Calculated properties

Compound, Space group, System, Functional, Remark, Result
amorphous La2Hf2O7, -, "reaction La-O + NH3 → La-NH2 + H-O of one molecule with one La-O bond, at one 2.55 Å bond picked as typical, with the attacked La bonded to 8 O, and the leaving O to 1 Hf and 3 La at angles of 90°, 102° and 103° to the bond", r2SCAN on r2SCAN+rVV10 geometries, "barely checked against measurements; a learned potential made the glass; other bonds change too; probably about 0.2 eV too low, to judge by coupled cluster on molecules; the search is unsure in glasses with a metal; the energy may include a settling of the glass; a higher saddle may lie on the way", transition-state energy (relative to the free gas and the empty glass) 1.99 eV
Cu (copper), "Fm-3m, no. 225", "Ti_Cu–F_Cu defect pair, d = 4.43 Å vs 4.37 Å on the ideal lattice, 1 host neighbor in common, 108-site cell", DFT-r2SCAN, -, shortest F-Cu distance 2.20 Å; displacement of F off the lattice site 0.44 Å